Simulation summary

Crystal & Case & Theory & Remark & Isotropic part of the 1H hyperfine tensor at the atom with the largest spin, charge state 0 [MHz] \\
\hline
an O vacancy with added H near the interface of orthorhombic Hf0.5Zr0.5O2(100) on amorphous SiO2 & 0.6 Å into the amorphous SiO2 from interface 1 & HSE06 & one site in one model; the passivant doesn't stay bonded at the defect; this method missed its lab check & 1419.9 \\